r2SCAN+rVV10 run on substrate-free HfO₂ film 8 cation layers thick, cut parallel to the (001) plane of the tetragonal P42/nmc crystal, Miller indices referred to a 3.6 × 3.6 × 5.2 Å cell, 2 H₂O adsorbed per 25 Å² surface cell on each side (remark: not checked against measurements; it may have no barrier to the lower form; only metastable) finished: average nearest-neighbour bond length in cation plane 1 counted inwards from the surface (mean of upper and lower faces) = 2.177 angstrom, average nearest-neighbour bond length in cation plane 2 counted inwards from the surface (mean of upper and lower faces) = 2.144 angstrom, average nearest-neighbour bond length in cation plane 3 counted inwards from the surface (mean of upper and lower faces) = 2.159 angstrom, average nearest-neighbour bond length in cation plane 4 counted inwards from the surface (mean of upper and lower faces) = 2.154 angstrom